compound, space group, system, functional, remark, result
O3 adsorbed on bare β-Mo2N(001), -, "coverage 0.69 per nm², intact", r2SCAN+rVV10, "the surface is metastable, as it has a lower form; at best metastable, as a reacted form is lower in r2SCAN+rVV10", net Bader charge on the adsorbate -1.29 e; work function change on adsorption 0.36 eV
"bare α-quartz SiO2(0001), closed by siloxane bridges", -, "band of the symmetric C-H stretch of CH3 bonded to N (the higher in wavenumber of 2 such; one mode per cell) at the reacting site after the step Hf(NEtMe)4 → Hf(NEtMe)3* + NEtMe*, A_cell = 1.4 nm²", r2SCAN+rVV10, not checked against measurements; the product may have lower forms, "infrared intensity (per cell, field normal to the surface) 3.0 km/mol"
bare (100)-oriented silicon surface with asymmetric dimers in a primitive (2×2) pattern, -, "C atom (bonded to 3 H and N; one of 2 alike) of intact adsorbed SiH3(NMe2), adsorbate coverage of 0.85 per nm²", r2SCAN+rVV10, "at best metastable, as a reacted form is lower", bond length C-H 1.09 Å; bond length C-N 1.49 Å; height above the adsorbate-free surface's top heavy atom 2.3 Å
Ru(0001) slab with an ordered (2×2) overlayer of O adatoms in threefold hcp positions (¼ monolayer), -, "surface Ru atom (bonded to O and 9 Ru, and to Hf of the adsorbate; 1.3 Å below the adsorbate-free surface's top heavy atom) beside intact adsorbed Hf(OMe)4, adsorbate coverage of 0.99 per nm²", RPBE ΔSCF on r2SCAN+rVV10 geometries, "its lab check passed, but had no case like this", "core-level Ru 3d5/2 binding energy (from the Fermi level, calibrated to one measured line) 279.81 eV; core-level Ru 3d5/2 binding-energy shift (relative to the substrate's own line) -0.19 eV"
BaCu8As4, I4/m, geometry optimized at the r²SCAN level, LAK + Boltzmann transport with a constant mean free path, the same calculation in r2SCAN missed its lab check; so anisotropic that a polycrystal's value can lie far from the mean, ordinary weak-field Hall coefficient at 295 K (negative if electron-like) (field along a) 4.81 ×10⁻¹⁰ m³/C; ordinary weak-field Hall coefficient at 295 K (negative if electron-like) (field along c) 1.48 ×10⁻¹⁰ m³/C; ordinary weak-field Hall coefficient at 295 K (negative if electron-like) (averaged over directions) 3.70 ×10⁻¹⁰ m³/C
bare molybdenum(110), -, "reaction Mo(NMe2)4 → C8H23MoN4* + H* (by C-H scission; Mo(NMe2)4 = tetrakis(dimethylamido)molybdenum) at a full inhibitor layer of (dimethylamino)trimethylsilane (bound by SiMe3(NMe2) → SiC5H14N* + ½ H2; 2.0 per nm²), 1.54 nm² slab cell, gas phase at 10 Pa", transition-state theory on r2SCAN+rVV10, not checked against measurements; assumes that the H is carried off; with estimated vibrations, "log10 of the net rate per site in s⁻¹, ignoring competing reactions (150 °C) -12.5; log10 of the net rate per site in s⁻¹, ignoring competing reactions (250 °C) -11.1; log10 of the net rate per site in s⁻¹, ignoring competing reactions (350 °C) -10.2"
metal-ferroelectric-metal stack of (111)-oriented Pca2_1 Hf0.5Zr0.5O2 and Si-terminated CoSi2(111) at zero bias, -, "6 cation planes thick, ordered alloy, fluorite-type CoSi2 strained to fit the film, abrupt single-domain model, polarization counted from cubic fluorite, planes counted from the interface that the polarization points away from", r2SCAN+rVV10, not checked against measurements, density of states at the Fermi level in cation plane 1 0.027 per eV per cation; density of states at the Fermi level in cation plane 2 0.0013 per eV per cation; density of states at the Fermi level in cation plane 3 8.5e-05 per eV per cation; density of states at the Fermi level in cation plane 4 0.00028 per eV per cation; density of states at the Fermi level in cation plane 5 0.0080 per eV per cation; density of states at the Fermi level in cation plane 6 0.11 per eV per cation
"amorphous Si3N4 film surface with NH2 and NH site densities of 4.3 and 4.3 nm⁻², respectively", -, "reaction [C4H11N]* + MoCl5 → [C4H11N]·MoCl5 at a full inhibitor layer of butylamine (bound by BuNH2 → C4H11N*; 1.7 per nm²), slab cell with a surface area of 1.16 nm²", r2SCAN+rVV10, not checked against measurements; its edge-sharing tetrahedra may be unusually reactive; one patch of a glass that a learned potential made; the slab has a lower form, reaction energy (from the separated reactants to the adsorbed products) -1.92 eV; reaction energy (from the separated reactants to the separated products) -0.58 eV
coordination of the NO3⁻ anion to [Cd(NO3)(H2O)5]⁺ in water to yield neutral [Cd(NO3)2(H2O)4] and release one H2O, -, "ligand, in any protonation state: nitrate", LC-ωPBE-D3(BJ)/SMD//B3LYP-D4 with no outer waters, the same calculation in ωB97M-V/SMD missed its lab check; the method's mean absolute error on like measurements is 8.8 log units, log10 of the binding constant at 25 °C 0.5
an O vacancy in amorphous Ga-Zn oxide (Ga:Zn = 5:1), -, 174-atom sample no. 5, DFT (r2SCAN), a learned potential made the glass; not checked against measurements; the RPA puts such levels lower in energy, "transition level below conduction band (+2/0, between each charge's most stable site) 0.20 eV"
Pt7Cu, Fm-3m, -, DFT (r2SCAN), not checked against measurements, Fermi surface area summed over both spins 60.7 Å⁻²; mean Fermi velocity 5.57 ×10⁵ m/s; density of states at the Fermi level 1.24 states/(eV atom)
product complex (PC) for the abstraction MoF5(g) + H(g) → MoF4(g) + HF(g), -, triplet state, r2SCAN-D4//ωB97X-D3(BJ), not checked against measurements, enthalpy at 298 K relative to the separated reactants -176.9 kJ/mol